Compound  Space group  System  Theory  Remark  Formation energy [eV]
cubic YScAuAg  F$\bar{4}$3m  neutral O interstitial, 32-atom cell, from the pure elements  SevenNet-l3i5 (machine-learned potential)  doubtful: a label or description may not fit the structure that was computed  -3.48
cubic Fe$_3$Sn$_7$  Im$\bar{3}$m  neutral C interstitial, 40-atom cell, Sn-rich  DFT-LDA  -  2.68
monoclinic AgCuIn$_2$Se$_2$Te$_2$  C2  neutral Te-site vacancy, 32-atom cell, from the pure elements  DFT (PBEsol)  -  1.84
monoclinic Au$_2$Zn$_2$Al  P2/c  neutral Zn-site vacancy (12-fold site), 30-atom cell, from the pure elements  PET-MAD-S 1.6 (machine-learned potential)  doubtful  0.62
TiNi6Ge  P4/mmm  neutral Ni vacancy (next to 4 Ge and 8 Ni), 32-atom cell, from the pure elements  MACE-MPA-0 (machine-learned potential)  -  0.96
tetragonal Fe$_7$Ni  I4/mmm  neutral Fe-site vacancy (site 1 of 3), 32-atom cell, Fe-rich  r2SCAN+rVV10  -  1.69
rhombohedral Ag$_7$Cu$_2$  R$\bar{3}$  neutral Cu interstitial, 36-atom cell, Cu-rich  DFT-LDA  doubtful: it includes the strain energy of another functional's geometry  0.82
monoclinic HfSnS$_3$Te  Cm  neutral S-on-Te antisite defect (next to 3 Hf), 24-atom cell, from the pure elements  r2SCAN+D3(BJ)-ATM  -  -1.26
TiClI2  Ama2  neutral Ti vacancy, 32-atom cell, from the pure elements  DFT (r2SCAN)  doubtful: it includes the strain energy of another functional's geometry  2.35
monoclinic ordered Sn$_{0.125}$Ge$_{0.6875}$Si$_{0.1875}$  Pm  neutral Si-site vacancy (next to 1 Ge, 1 Si and 2 Sn), 32-atom cell, from the pure elements  DFT (PBEsol)  doubtful  1.23
tetragonal YRh$_2$Sn  P4/mmm  neutral Sn-site vacancy, 32-atom cell, from the pure elements  PET-OMat-S (machine-learned potential)  -  1.66
orthorhombic ordered Sc$_{3.5}$Ga$_{1.5}$N  Cmmm  neutral N-site vacancy, 24-atom cell, from the pure elements  SevenNet-0 (machine-learned potential)  doubtful: it relaxed to a cell whose proportions differ from the given one's by over 8%  4.91
IrAsTe  Pmn21  neutral Ir vacancy, 24-atom cell, from the pure elements  hybrid DFT (HSE06)  doubtful: it includes the strain energy of another functional's geometry  4.23
orthorhombic ZrTi$_2$VN$_4$  F222  neutral Ti-site vacancy (site 2 of 2), 32-atom cell, from the pure elements  DFT (PBEsol)  -  3.20
tetragonal BaSc$_2$Pt$_2$  I4/mmm  neutral Sc-site vacancy, 25-atom cell, from the pure elements  hybrid DFT (HSE06)  doubtful: it includes the strain energy of another functional's geometry  1.58
monoclinic MgMn$_2$Cl$_6$  C2/m  neutral Cl-site vacancy (next to 3 Mn), 36-atom cell, from the pure elements  optB88-vdW  not the ground state; doubtful: it includes the strain energy of another functional's geometry  3.90